DFT results

Li2AcInSe4 (I-42m) by r2SCAN -> theoretical VBM–CBM gap 2.38 eV
orthorhombic NaSr5Mn6O18 (Cmc21, No. 36), (111) surface by r2SCAN -> surface energy γ 1.15 J/m^2
cubic Tb4TaAl12 (Im-3m, No. 229) by r2SCAN -> bulk elastic modulus 85 GPa
coesite (silica) (C2/c, No. 15), (11-2) surface by r2SCAN -> surface energy γ 1.94 J/m^2 [measured: SiO2 (amorphous): mean surface energy = 0.259 J/m² (296 K, surface in air, HF solution calorimetry)]
triclinic LaV15F48 (P-1, No. 2) by r2SCAN+U -> formation enthalpy -3.25 eV atom⁻¹
SrZn3O4 (P2/c) by r2SCAN+rVV10 -> mean atomic volume 13.5 Å3/atom
Ni2GaGeSi2 (R3m) by r2SCAN -> net magnetic moment μ 0.00 μ_B/atom
gamma-InSe (R3m), neutral Se vacancy, Se-rich by r2SCAN+rVV10 -> formation energy 2.58 eV
HgCdS2 (P3m1) by r2SCAN+rVV10 -> G 14 GPa, Young's modulus of elasticity 40 GPa
orthorhombic VRu2 (Pnma, No. 62) by r2SCAN -> formation enthalpy -0.22 eV atom⁻¹
monoclinic LiAlSi2N4 (Pc, No. 7) by r2SCAN+rVV10 -> volumetric mass density 3.14 g/cm³, E_hull (compound itself excluded from the hull) 1 meV/atom, cohesive energy of the solid 5.72 eV atom⁻¹
orthorhombic Nb5Pb2Te2 (Cmmm, No. 65) by r2SCAN+rVV10 -> mean atomic volume 22.3 Å3/atom
W2Se3S (Cmce) by HSE06 -> theoretical minimum direct energy gap 1.89 eV, theoretical E_gap with SO coupling 1.58 eV
rhombohedral zinc zirconate (R3c, No. 161) by r2SCAN -> formation enthalpy -2.81 eV atom⁻¹
triclinic Al3O4(OH) (P-1, No. 2) by r2SCAN -> volumetric mass density 3.71 g/cm³, E_hull (compound itself excluded from the hull) 39 meV/atom, cohesive energy of the solid 5.94 eV atom⁻¹
tetragonal Co3NiPt4 (P4mm, No. 99) by r2SCAN -> net magnetic moment μ 0.98 μ_B/atom
CsTi18B18O6N6 (P-62m) by r2SCAN+rVV10 -> net magnetic moment μ 0.00 μ_B/atom
tetragonal RbK2Ta(O2)4 (I-42m, No. 121) by r2SCAN+rVV10 -> volumetric mass density 4.28 g/cm³, E_hull (compound itself excluded from the hull) 133 meV/atom, cohesive energy of the solid 4.43 eV atom⁻¹
orthorhombic Ba5Bi2S2 (Cmc21, No. 36) by r2SCAN+rVV10 -> formation enthalpy -1.67 eV atom⁻¹
monoclinic NaBaHfSbO6 (P21/m, No. 11), (100) surface by r2SCAN -> surface energy γ 1.44 J/m^2
tetragonal Sr6In2NF (I4/mmm, No. 139), (001) surface by r2SCAN -> surface energy γ 0.58 J/m^2
trigonal TmCu3I3Cl3 (P-31m, No. 162), (0001) surface by r2SCAN -> surface energy γ 0.02 J/m^2
tetragonal silver niobate (P4mm, No. 99) by HSE06 -> theoretical VBM–CBM gap 2.80 eV [measured: AgNbO3 (phase not stated): band gap = 2.9 eV]
trigonal Cs4Hf5O12 (P-3m1, No. 164) by r2SCAN+rVV10 -> G 42 GPa, Young's modulus of elasticity 109 GPa